First-principles data

Compound & Method & Remark & κ$_{AF}$(300 K) [W m-1 K-1] & Thermal diffusivity α at 300 K [mm²/s] \\
\hline
amorphous Ge18Te72Se10 & r²SCAN+rVV10 & a learned potential made the glass; this method failed its lab check; its conductivities tend to be low & 0.125 & 0.109 \\
melt-quenched amorphous Se$_{43}$Ge$_{38}$Ga$_{19}$ & r²SCAN+rVV10 & a learned potential made the glass; this method failed its lab check; its conductivities tend to be low & 0.239 & 0.154 \\